| Compound | Space group | System | Method | Calculated bandgap [eV] |
|---|---|---|---|---|
| Ni5PbGe | P4/mmm | on the lattice of Pt5PbGe | PBEsol+SOC | 0.00 |